compound, case, theory, remark, result
H2O on amorphous HfO2 bearing 6.7 nm⁻² F, "molecular adsorption, coverage 0.84 nm⁻²", r2SCAN+rVV10, "one small patch, and a learned potential made the glass; the surface is metastable, as it has a lower form; a bond of the surface opens", "shortest bond from adsorbate O to surface Hf 2.25 Å; shortest hydrogen bond (O-H···F, from the adsorbate's H to the acceptor) 1.61 Å; largest change in O-H bond length on adsorption 0.029 Å"
Hf/N-terminated HfN(100) with adsorbed OH, -, rev-vdW-DF2, the program warned about an electronic state, shortest bond from adsorbate O to surface Hf 1.98 Å; O-H bond length within the adsorbate 0.96 Å